Relaxed structures from a DFT study of Ga on Hf's site near the interface of amorphous HfO2 on amorphous InGaZn4O7

They can include metastable forms and reference structures, such as a clean host or a free molecule. Learned potentials proposed many of the starting structures, and made any amorphous part.

A periodic cell (Ga23Hf79In22O314Zn88, net moment 1 μB), relaxed in HSE06:
526
Lattice="11 11 0 -11 11 0 0 0 26.5684" pbc="T T T"
O -6.597 8.626 0.081
O -0.057 18.131 0.547
O 2.986 6.466 0.564
O -0.017 7.147 0.582
O 2.952 17.487 0.612
In 1.418 2.562 0.837
O 6.605 8.928 0.822
In 1.46 13.561 0.845
O -4.222 8.983 0.89
O -1.29 9.513 0.904
O -1.357 20.495 0.902
Zn 0.124 10.83 1.015
Zn 0.08 21.818 1.006
Zn -3.669 7.115 1.102
Zn -3.71 18.093 1.084
Zn 2.769 8.334 1.176
O 1.903 10.013 1.239
O -4.849 5.563 1.314
Zn -8.163 8.403 1.327
O -9.159 10.007 1.329
O -4.845 16.524 1.31
O 5.171 11.001 1.428
Zn -5.115 12.807 1.396
Zn 5.863 12.836 1.434
O 1.3 4.523 1.461
In 7.895 10.484 1.541
O -5.86 10.993 1.486
O 1.289 15.516 1.461
In -3.027 10.525 1.567
Zn 4.378 5.996 1.868
Zn 4.386 17.024 1.932
O -0.182 1.6 2.003
O -0.148 12.603 2.014
Zn -7.716 11.095 2.106
Zn 3.315 11.089 2.066
Zn -0.839 7.926 2.205
Zn -0.858 18.917 2.18
O -3.203 12.443 2.291
O 7.761 12.424 2.268
Zn -5.478 9.195 2.448
Zn 5.46 9.236 2.475
O -8.425 12.885 2.46
O 2.609 12.873 2.462
O -5.642 14.219 2.588
O 5.361 14.256 2.619
O -2.148 4.117 2.695
Zn -4.12 4.394 2.71
O 4.177 7.862 2.678
O -2.133 15.122 2.693
Zn -4.119 15.354 2.695
Ga -1.752 2.351 2.751
O -2.584 7.247 2.789
O -6.787 7.854 2.786
Ga -1.716 13.365 2.765
O -2.612 18.25 2.764
Zn 1.462 5.204 3.217
Zn 1.449 16.205 3.215
O 7.018 9.949 3.524
O 3.445 5.487 3.598
O -3.973 9.964 3.563
O 3.428 16.48 3.618
Zn 0.945 1.868 3.708
O 0.092 6.507 3.688
Zn 0.968 12.859 3.713
In -7.303 14.226 3.724
In 3.696 14.236 3.745
O 0.075 17.511 3.668
O -0.724 9.171 3.931
O 3.984 10.545 3.923
O -0.754 20.163 3.922
O -7.059 10.584 3.967
In -1.992 5.701 4.131
In -2.003 16.704 4.12
O 1.701 3.553 4.426
Ga 3.706 7.189 4.388
Zn -2.818 8.665 4.413
Zn 8.182 8.653 4.387
Zn -5.263 11.231 4.379
Zn 5.76 11.248 4.381
O 1.699 14.552 4.425
O -1.078 1.873 4.484
O -1.053 12.873 4.497
Ga 3.675 18.157 4.478
O -3.953 4.884 4.632
O 2.202 8.353 4.614
O -3.957 15.876 4.614
O 2.178 19.35 4.613
Zn -0.881 10.939 4.722
Zn 10.118 10.937 4.713
Ga 0.408 7.942 4.802
Ga 0.384 18.943 4.789
O -6.038 13.087 5.045
O 4.961 13.075 5.046
Ga 2.75 10.059 5.149
O -9.748 11.318 5.092
O 1.292 11.326 5.088
Ga -8.282 10.053 5.167
Zn -4.687 14.374 5.501
Zn 6.309 14.375 5.504
O 5.051 7.461 5.587
O -2.765 7.196 5.672
O -5.97 7.427 5.666
O -2.771 18.191 5.659
Zn 0.964 4.644 5.932
O -1.028 4.941 5.864
Zn 0.976 15.66 5.933
O -1.02 15.948 5.855
Zn -1.486 3.043 6.089
Zn -4.519 6.157 6.083
O -2.116 10.439 6.119
O 8.886 10.442 6.115
Zn -1.478 14.05 6.095
Zn -4.534 17.16 6.051
O 6.014 10.869 6.347
O -5.005 10.867 6.364
O 2.236 17.02 6.432
O 2.196 5.992 6.484
O 0.017 7.93 6.583
O 0.016 18.927 6.577
Ga 1.159 1.334 6.662
Ga 1.172 12.346 6.657
O -3.27 13.429 6.736
O 7.727 13.43 6.74
Zn -5.667 9.003 6.769
Zn 5.344 9.002 6.75
Zn -6.365 12.297 6.774
Zn 4.643 12.283 6.782
O 0.394 2.957 6.934
O -7.669 9.597 6.868
O 3.376 9.654 6.851
Ga -3.344 11.52 6.944
Ga 7.666 11.523 6.948
O 0.407 13.97 6.932
O 5.333 15.536 6.907
O -5.662 15.557 6.902
In -1.579 6.559 7.323
In -1.581 17.556 7.317
Zn -0.857 9.566 7.368
O -8.179 12.167 7.431
O 2.825 12.193 7.444
Zn -0.862 20.562 7.363
Zn 3.651 5.257 7.511
Zn 3.661 16.274 7.513
O 0.133 0.247 7.736
Zn 1.819 7.485 7.702
O 0.137 11.258 7.723
Zn 1.862 18.532 7.659
O -3.385 5.526 8.009
O -3.376 16.519 8.012
O 6.313 8.337 8.349
O -4.678 8.343 8.363
In -4.438 14.667 8.429
In 6.559 14.666 8.435
Ga -8.349 10.443 8.469
Ga 2.659 10.447 8.46
O -5.766 13.026 8.498
O 5.239 13.02 8.502
Zn 0.632 3.89 8.721
O -0.32 5.593 8.731
O -3.316 11.258 8.75
Zn 0.635 14.893 8.724
O -0.326 16.588 8.729
O -1.624 8.391 8.762
O 1.476 9.049 8.834
O 7.685 11.255 8.753
O -1.636 19.387 8.754
O 1.47 20.045 8.849
O 3.484 6.872 8.906
O 2.594 15.131 8.949
O 3.49 17.877 8.899
O 2.592 4.118 8.954
Zn -7.693 13.331 9.224
Zn 3.308 13.34 9.22
Ga 0.251 11.914 9.45
Ga 0.249 0.911 9.458
Zn -6.38 8.348 9.482
Zn 4.613 8.345 9.47
In -4.27 6.459 9.629
O -6.812 10.246 9.601
O 4.187 10.244 9.601
Zn -5.266 11.537 9.616
Zn 5.729 11.539 9.627
In -4.27 17.455 9.622
O -0.306 2.582 9.819
In -3.309 9.341 9.809
In 7.68 9.339 9.806
O -8.957 11.739 9.847
O 2.042 11.734 9.847
O -0.301 13.583 9.819
O -5.642 15.885 10.047
O 5.358 15.889 10.051
In -0.065 8.944 10.294
In -0.082 19.933 10.285
O -0.885 10.87 10.389
O 10.116 10.864 10.393
Zn -2.745 12.348 10.437
Zn 8.252 12.349 10.437
O -3.631 14.116 10.403
O 7.366 14.118 10.406
In 3.315 5.485 10.482
Ga -0.729 5.927 10.467
In 3.314 16.494 10.482
Ga -0.734 16.92 10.465
O -2.573 6.118 10.887
O -4.938 7.991 10.869
O 6.058 7.988 10.858
O -2.578 17.113 10.888
O -6.92 13.071 11.048
O 4.076 13.077 11.045
O 0.515 7.131 11.069
O -4.098 10.982 11.093
O 6.898 10.982 11.095
O 0.502 18.129 11.077
Zn -5.422 14.332 11.371
Zn 5.573 14.337 11.377
O -2.071 8.868 11.494
In -7.665 10.971 11.541
In 3.327 10.97 11.538
O -2.081 19.865 11.488
Zn -2.576 4.265 11.636
Zn -2.577 15.26 11.637
O -0.576 4.557 11.711
O -0.577 15.552 11.71
Zn -0.231 2.627 11.777
Zn -0.229 13.623 11.778
O -9.398 9.805 11.945
O 1.594 9.796 11.938
O 2.3 4.595 12.1
O 3.714 6.901 12.093
O 2.304 15.599 12.102
O 3.711 17.915 12.08
Zn 2.054 7.947 12.174
Zn -1.578 10.615 12.248
Zn 9.416 10.613 12.245
Zn 2.05 18.954 12.167
O -1.916 12.596 12.299
O 9.082 12.597 12.294
Zn -8.24 13.664 12.412
Zn 2.755 13.664 12.411
Zn -2.693 7.388 12.556
Ga -5.834 7.948 12.586
Ga 5.167 7.946 12.578
O -6.28 9.738 12.594
O 4.712 9.732 12.586
Zn -2.696 18.383 12.554
Zn -4.622 10.784 12.948
Zn 6.366 10.787 12.948
O 1.027 1.835 12.977
O 1.026 12.831 12.98
Zn 0.552 5.45 13.082
Zn 0.553 16.451 13.077
O -5.85 15.008 13.17
O 5.149 15.013 13.178
O -4.453 7.032 13.43
O 6.543 7.03 13.428
O -7.266 11.939 13.464
O 3.734 11.936 13.459
O -2.815 4.101 13.561
Zn 3.489 5.111 13.631
O -2.816 15.098 13.564
Zn 3.482 16.103 13.646
Zn -9.951 10.86 13.698
Zn 1.049 10.862 13.702
O 1.392 7.122 13.788
O -4.449 12.616 13.789
O 6.545 12.621 13.786
O 1.398 18.12 13.782
O -1.442 6.661 13.89
O -0.793 9.974 13.887
Ga -2.721 13.27 13.872
Ga 8.274 13.274 13.864
O -1.44 17.657 13.883
O -0.795 20.971 13.88
Zn -4.503 5.087 13.983
Zn -4.508 16.083 13.982
O -3.82 9.596 14.293
O 7.17 9.598 14.288
Zn -0.249 19.121 14.338
O 2.964 3.197 14.414
Zn -0.25 8.123 14.35
O 2.959 14.193 14.41
O -0.067 4.268 14.644
Zn -6.92 10.265 14.618
Zn 4.075 10.264 14.616
O -0.066 15.265 14.639
O -6.476 8.207 14.732
O 4.519 8.211 14.736
Hf -6.183 13.235 14.684
Hf 4.813 13.237 14.688
O -8.809 9.728 14.903
O 2.185 9.725 14.899
Hf 1.14 2.69 14.985
Hf 1.138 13.69 14.993
O -1.684 12.532 15.195
O 9.309 12.531 15.185
Hf -1.712 5.265 15.361
O 3.112 5.76 15.442
Hf 2.58 7.716 15.431
Hf -2.247 10.329 15.389
Hf 8.746 10.328 15.379
Hf -1.716 16.256 15.351
Hf 2.584 18.715 15.427
Hf 6.511 7.849 15.533
Hf -4.48 7.852 15.533
O 3.108 16.758 15.459
O -3.722 5.9 15.618
O -10.02 11.859 15.602
O 0.986 11.858 15.608
O -3.726 16.896 15.615
O -6.219 11.696 16.029
O 4.775 11.693 16.024
O -5.878 14.776 16.036
O 5.109 14.771 16.049
O -2.516 8.35 16.122
O -2.52 19.346 16.105
O -2.795 3.769 16.24
O 0.653 7.948 16.173
O -2.796 14.763 16.243
O 0.654 18.946 16.16
O 7.542 11.467 16.548
O -0.739 9.998 16.634
O -3.456 11.471 16.551
O -0.744 20.995 16.62
O 1.833 3.311 16.807
O 1.836 14.31 16.812
Hf -9.686 10.277 16.868
Hf 1.318 10.278 16.877
O -5.598 6.576 17.021
O 5.399 6.577 17.018
O -5.115 9.109 17.013
O 5.883 9.107 17.016
Hf 3.391 4.625 17.116
O -1.168 6.036 17.141
Hf 3.394 15.625 17.138
O -1.174 17.025 17.131
O -8.089 8.764 17.197
O 2.905 8.775 17.196
Hf -2.26 13.069 17.241
Hf 8.739 13.071 17.224
Hf -4.393 4.721 17.382
Hf -4.395 15.72 17.375
Hf -0.891 8.045 17.483
Hf -0.897 19.035 17.461
Hf -5.138 11.076 17.674
Hf 5.853 11.072 17.671
O -0.743 3.511 18.061
O -9.052 11.694 18.085
O 1.961 11.695 18.088
O -0.737 14.505 18.063
Hf -6.509 7.931 18.189
Hf 4.479 7.931 18.192
O -0.838 1.031 18.288
O 2.98 6.222 18.296
O -0.829 12.033 18.302
O -3.738 13.88 18.346
O 7.251 13.863 18.329
O 2.996 17.224 18.328
Hf 0.915 2.303 18.511
Hf 0.923 13.295 18.52
O -6.107 15.261 18.488
O 4.899 15.265 18.509
O 0.333 20.39 18.643
O 0.331 9.409 18.672
O -3.306 5.817 18.754
O -3.304 16.83 18.756
O -2.243 8.677 18.927
O -2.244 19.66 18.904
O -6.259 9.882 18.971
O 4.736 9.884 18.972
O -3.475 11.305 19.009
O 7.504 11.289 19.005
O 2.334 3.796 19.202
Hf -1.434 5.097 19.191
O -5.899 12.484 19.207
O 5.095 12.488 19.215
O 2.34 14.794 19.204
Hf -1.421 16.088 19.189
O 0.325 6.879 19.345
O 0.318 17.851 19.328
Hf -1.611 10.608 19.589
Hf 9.369 10.602 19.566
O -5.348 7.434 19.837
O 5.636 7.405 19.819
Hf 1.872 5.682 20.066
Hf -6.802 14.221 20.076
Hf 4.196 14.219 20.095
Hf 1.86 16.672 20.081
Hf -3.335 18.626 20.238
Hf -3.317 7.687 20.3
Hf -3.772 12.986 20.328
Hf 7.219 12.989 20.308
O -2.338 3.641 20.369
Hf 1.089 8.763 20.392
O -2.33 14.632 20.392
Hf 1.074 19.758 20.366
O 0.641 2.001 20.515
O 0.661 12.977 20.524
O 2.791 7.574 20.588
O -8.59 10.287 20.608
O 2.42 10.3 20.626
Hf -6.634 10.967 20.562
Hf 4.378 10.967 20.573
O 2.762 18.56 20.635
O -0.034 4.681 20.723
O -0.031 15.657 20.716
O 8.997 12.13 20.825
O -1.981 6.413 20.933
O -1.99 12.13 20.851
O -1.99 17.382 20.912
O -0.116 21.333 21.048
O -0.094 10.334 21.086
O -5.092 14.419 21.092
O 5.907 14.41 21.112
O 3.592 5.001 21.157
O -7.661 12.659 21.175
O 3.357 12.66 21.212
O 3.563 15.968 21.204
O -2.613 9.518 21.302
O 8.369 9.492 21.261
O -4.825 11.511 21.421
O 6.189 11.526 21.424
Hf -0.979 2.742 21.565
Hf -0.947 13.739 21.564
Hf -6.286 7.393 21.672
Hf 4.696 7.38 21.671
Hf -9.417 11.717 21.84
O -6.265 9.445 21.898
O 4.79 9.431 21.868
Hf 1.607 11.716 21.884
O 6.748 7.911 22.116
O 0.008 7.995 22.111
O -0.026 18.968 22.054
O -4.262 7.992 22.158
O 1.44 5.966 22.299
O 1.398 16.928 22.313
Hf -0.726 5.907 22.45
Hf -0.796 16.904 22.471
O -5.222 5.897 22.633
Hf 6.731 9.976 22.59
O 5.699 5.87 22.68
Hf -4.376 10.043 22.713
O -3.161 13.516 22.665
O 7.888 13.559 22.65
O -0.142 1.19 22.932
Hf -1.082 9.866 22.878
O 1.701 14.222 22.935
Hf -1.039 20.838 22.878
O 1.797 3.278 22.971
O -9.482 9.738 23.05
O -0.156 12.149 22.956
Hf -4.442 15.073 22.953
Hf 6.546 15.077 22.965
Hf 3.017 4.706 23.114
O 1.676 9.725 23.093
Hf 2.911 15.654 23.13
O -0.652 3.961 23.183
O -0.718 14.957 23.191
O -2.691 5.493 23.44
O 3.609 7.319 23.378
O -2.745 16.518 23.426
O 3.581 18.312 23.352
Hf 1.6 7.703 23.526
O 8.341 10.902 23.498
Hf 1.55 18.696 23.46
O -2.697 10.883 23.577
O -6.351 14.474 23.619
O 4.61 14.516 23.626
O -2.13 8.271 23.806
O -8.65 11.984 23.791
O 2.35 12.01 23.839
O -2.123 19.252 23.763
Hf -3.856 7.082 24.093
Hf 7.054 7.089 24.113
O -5.259 11.588 24.222
O 5.748 11.725 24.268
O 6.255 9.016 24.413
Hf 0.572 2.499 24.47
O -0.003 6.728 24.526
O -4.91 8.896 24.488
Hf 0.528 13.465 24.5
O -0.032 17.731 24.483
Hf -3.252 12.52 24.638
Hf 7.802 12.516 24.588
O 2.462 5.704 24.8
O -0.189 9.671 24.791
Hf -6.951 12.899 24.843
O 2.446 16.711 24.821
O -0.253 20.708 24.819
Zn -1.841 4.157 24.87
Hf 4.06 12.935 24.858
O -3.821 14.607 24.95
O 7.175 14.572 24.945
Zn -1.87 15.153 24.891
Hf -9.175 10.444 25.049
O -1.436 2.148 25.084
Hf 1.867 10.431 25.075
O -1.468 13.113 25.105
O -5.381 6.131 25.24
O 5.522 6.202 25.283
O 2.149 19.416 25.271
Ga 3.843 6.982 25.388
Hf -7.074 7.164 25.437
O 2.231 8.398 25.373
O 2.413 2.912 25.604
O 2.382 13.968 25.585
Hf -1.171 19.096 25.637
O 0.021 4.12 25.737
Hf -1.135 8.101 25.669
O -7.324 11.037 25.738
O 3.713 11.047 25.736
O -0.025 15.126 25.733
O -2.793 6.996 25.92
Hf 5.624 10.274 25.909
O -2.834 18.004 25.902
O 0.8 0.925 26.045
Hf -5.43 10.2 26.028
O 0.817 11.933 26.053
Zn -5.137 15.45 26.206
Zn 5.922 15.42 26.244
O -3.718 11.405 26.31
O 7.357 11.36 26.253
O -5.878 13.621 26.346
Hf 1.11 5.679 26.373
O 4.389 8.58 26.385
O 5.07 13.66 26.406
Hf 1.084 16.664 26.375
